Na interstitial in a-Sc2O3, charge +1, mean over cells' lowest sites / DFT-r2SCAN (remark: a learned potential made the glass) / Bader charge of Na: 0.85 e / net spin moment: 0.0 μB
the gas-phase dissociative electron attachment e⁻ + Nb(O)HEt2 → Nb(O)Et2⁻ (rearranged) + H / r2SCAN-D4//ωB97X-D3(BJ) (remark: not checked against measurements; a ground state's spin is unsure) / thermochemical threshold energy at 0 K: 2.44 eV
a-InGaZnO (In:Ga:Zn = 3:2:1), O atom (bonded to 2 In and 1 Ga; 1.74 Å from the defect) at interstitial H (charge +1; as a hydroxyl; nearest metals Zn at 2.4 Å, Ga at 2.5 Å, Zn at 2.5 Å, In at 2.9 Å and In at 3.1 Å) / DFT-r2SCAN (remark: not checked against measurements; a learned potential made the glass; without the cell's charged background, about 0.2 eV higher per unit of positive charge; with the core hole its sign may differ) / initial-state O 1s binding-energy shift (relative to its element's mean in the defect-free film): -0.33 eV / initial-state O 1s binding-energy shift (relative to the same atom without the defect): 0.30 eV
diamond (C), substitutional Pt dopant, in its lowest form at each charge / DFT-HSE06 / lowest principal value of the elastic dipole (positive if it expands the crystal) (charge +1, Fermi level at the valence band top): 35.6 eV / middle principal value of the elastic dipole (positive if it expands the crystal) (charge +1, Fermi level at the valence band top): 35.6 eV / highest principal value of the elastic dipole (positive if it expands the crystal) (charge +1, Fermi level at the valence band top): 48.8 eV
TiN(100) clean surface, reaction NH3 → NH2* + H* (dissociative adsorption), 1.16 nm² cell / r2SCAN+rVV10 (remark: its electronic state is in doubt) / Bader charge of the reacting Ti atom at the transition state: 1.95 e / Bader charge of the reacting H atom at the transition state: 0.47 e
a-In-Zn-O (cation ratio In:Zn = 1:2), O atom (bonded to 1 In and 3 Zn; 3.52 Å from the defect) at an O vacancy (charge +2; the missing O was bonded to 5 Zn; nearest metals Zn at 2.0 Å, Zn at 2.1 Å, Zn at 2.1 Å, Zn at 2.5 Å and Zn at 2.5 Å) / LAK on r2SCAN geometries (remark: such values missed their lab check; a learned potential made the glass; includes a lasting rearrangement of the glass) / quadrupole coupling C_Q of ¹⁷O: 2.18 MHz
amorphous InGaZnO4 with 6.9 OH per nm², band of the antisymmetric C-H stretch of CH3 bonded to Al (2 modes per cell) at the reacting site before the step O-AlMe(OiPr)* + H2O → O-Al(OH)(OiPr)* + CH4 (earlier: AlMe2(OiPr) monomer binds at O-H and loses Me as CH4), 1.2 nm² cell / DFT-PBEsol (remark: such values missed their lab check in r2SCAN+rVV10; one small patch, and a learned potential made the glass) / harmonic wavenumber (intensity-weighted mean): 3032 cm-1
rearranged amorphous SiO2 with F, one impact of a neutral 50 eV Ar atom, incident along the normal, on a line that passes 0.81 Å from F at the top and 1.47 Å from Si 1.3 Å below the top, slab at 0 K / RPBE on r2SCAN geometries (remark: not checked against measurements; a longer run might end differently; one trajectory, not a mean; a learned potential made the glass) / lasting energy change (of the relaxed slab holding the Ar and whatever left it, at rest, over the untouched slab and the free projectile): 2.54 eV
N vacancy close to the GaN(0001)/Al2SiO5 interface, 1.5 Å into the GaN from interface 1, the Ga face, (0001), of GaN against Al2SiO5 / TASK (remark: one site in one model; the defect moves or rebonds away from this site; includes a wider rearrangement of the stack; the same calculation in HSE06 missed its lab check) / transition level above valence band of GaN (+3/+1): 2.12 eV
undercoordinated O with one Si neighbor near the interface of amorphous SiO2 on monolayer MoS2, 1.1 Å into the amorphous SiO2 from interface 1 / HISS (remark: one site in one model; one charge is only metastable; the same calculation in HSE06 missed its lab check) / transition level above valence band of monolayer MoS2 (0/-1): -0.07 eV
monoclinic HfO2 [P2_1/c], Cu at an interstitial site next to Sc on the Hf site, charge 0, atom: O with 1 Cu at 2.05 Å, 3 Hf at 2.18 to 2.28 Å and 1 Sc at 2.28 Å, 2.0 Å from the defect / HSE06 ΔSCF on r2SCAN geometries (remark: such values missed their lab check) / core-level O 1s binding-energy shift (relative to the same site in the perfect crystal): 0.04 eV / core-level O 1s binding-energy shift (relative to the mean over O's sites in the perfect crystal): 0.30 eV
the reaction Ni(CH2CHCH2)2* → Ni(CH2CHCH2)* + CH2CHCH2* on Al/Ni-terminated NiAl(110) precovered with 2.1 CH2CHCH2 per nm², 0.94 nm² cell / harmonic transition-state theory on RPBE//rev-vdW-DF2 (remark: may be too fast, as any rise to the separated fragments isn't counted; the reactant is unbound in this method, so this means little) / log10 of the forward rate constant in s⁻¹ (200 °C): 11.8 / log10 of the forward rate constant in s⁻¹ (300 °C): 12.2 / log10 of the forward rate constant in s⁻¹ (400 °C): 12.4
gas-phase ligand exchange between IrF6 and Ga(CH3)3 to form Ir(CH3)F5 and Ga(CH3)2F / PW6B95-D3(BJ)//ωB97X-D3(BJ) (remark: not checked against measurements; strong spin-orbit coupling is left out) / reaction enthalpy at 298 K: -133.2 kJ/mol
β-Si3N4 [P63/m], Al on Si's site next to interstitial H, net spin 0 μB at charge 0 and 1 μB at charge -1, in a metastable form at charge 0 / HISS (remark: one charge is never the lowest (negative U)) / mass-weighted displacement ΔQ between the charge states (0/-1): 1.91 amu^½ Å / largest displacement of an atom between the charge states (0/-1): 1.13 Å
Br-covered Ag(111) at a coverage of 1.2 Br atoms/nm², starting from the clean surface, 0.86 nm² cell / r2SCAN+rVV10 / mean Bader charge (added Br bonded to 3 Ag, in an fcc hollow): -0.47 e / mean Br-Ag bond length (added Br bonded to 3 Ag, in an fcc hollow): 2.745 Å
ordered Hf0.5Zr0.5O2 [Pc], H at an interstitial site next to W on the Hf site, net spin 2 μB at charge +1 and 1 μB at charge 0, in a metastable form at charge +1 / DFT-r2SCAN (remark: a lower electronic state was found; one vibration describes it poorly; from an extrapolated curve; such values missed their lab check) / Huang Rhys factor (charge 0, from the geometry of charge +1): 28
cubic Y2O3 [Ia-3], Y vacancy defect next to Ge on the Y site, charge -1, spin 1/2, on the Y site with 6 O at a mean 2.28 Å and the Y site with 6 O at a mean 2.28 Å, about C1 symmetry, nucleus: Y with 6 O at 2.20 to 2.49 Å, 2.21 Å from the atom with the most spin / DFT-HSE06 (remark: this charge is never the stable one) / net spin on the atom (in its Voronoi cell): -0.011 electrons / net s spin on the atom (in its PAW sphere): -0.002 electrons / net p spin on the atom (in its PAW sphere): -0.007 electrons / net d spin on the atom (in its PAW sphere): -0.013 electrons / net f spin on the atom (in its PAW sphere): 0.001 electrons
bare α-Al2O3 (0001) substrate, surface Al atom (bonded to 3 O, and to Cl of the adsorbate; 0.3 Å above the adsorbate-free surface's top heavy atom; one of 3 alike) beside intact adsorbed InCl3, coverage 0.73 per nm² / r2SCAN ΔSCF on r2SCAN+rVV10 geometries (remark: its lab check passed, but had no case like this; its calibration, in a metal, may not carry over) / core-level Al 2p3/2 binding energy (from the vacuum level of the adsorbate-free surface, calibrated to one measured line): 79.08 eV
amorphous Ta2O5, reaction Ta-O + H2S → Ta-SH + H-O of one molecule with one Ta-O bond, at one 1.84 Å bond picked for a low transition state, with the attacked Ta bonded to 6 O, and the leaving O to 2 Ta at an angle of 141° to the bond / rev-vdW-DF2 on r2SCAN+rVV10 geometries (remark: not checked against measurements; a learned potential made the glass; other bonds change too; the search is unsure in glasses with a metal) / energy of the molecule beside the bond before it reacts (relative to the free gas and the empty glass): 0.11 eV
otherwise clean GaAs(110), reaction CH3* + H* → CH4(g) (recombinative desorption) at two bonded surface atoms (Ga-CH3 and Bi-H), 1.35 nm² cell / transition-state theory on RPBE//r2SCAN+rVV10 (remark: r2SCAN+rVV10 missed its lab check on barriers) / log10 of the rate constant of crossing the barrier in s⁻¹ (400 °C): 6.7 / log10 of the rate constant of crossing the barrier in s⁻¹ (550 °C): 7.8 / log10 of the rate constant of crossing the barrier in s⁻¹ (700 °C): 8.5
VCl4 + HCOOH → V(HCOO)Cl3 + HCl (gas-phase protonolysis) / ωB97X-D3(BJ) / reaction entropy at 298 K and 1 bar: -13.6 J/(mol K) / zero-point contribution to the reaction enthalpy: -11.0 kJ/mol
rutile SnO2 [P42/mnm], Al on Sn's site next to Al on Sn's site, charge -1, spin 1/2, about Cs symmetry, nucleus: O with 1 Al at 1.97 Å and 2 Sn at 2.07 to 2.08 Å, 2.79 Å from the atom with the most spin, mean of 2 alike / PBEsol on HSE06 geometries / isotropic ¹⁷O hyperfine coupling a: -2.81 MHz / axial ¹⁷O hyperfine coupling b (A∥ = a + 2b): -8.10 MHz / quadrupole coupling eQVzz/h of ¹⁷O: 5.42 MHz / net spin on the atom (in its Voronoi cell): 0.052 electrons
β-Ga2O3, interstitial O next to Si on the Ga site, charge +1, at a 4-fold site of Ga and a 3-fold site of O, Cs symmetry / PBEsol at r2SCAN's lattice / mean distance from Si to 4 O neighbours (for the defect's Si): 1.647 Å / bond length O-O (at the defect): 1.431 Å
reaction SiH2I2* → SiH2I* + I* on Co/Si-terminated CoSi(100) precovered with 1.9 (EtCp) per nm², 1.56 nm² cell / rev-vdW-DF2 (remark: this method missed its lab check on clean surfaces' barriers; it may split as it lands; the barrier may be too low, as DFT didn't follow the whole path) / activation barrier from the adsorbed reactant: 0.73 eV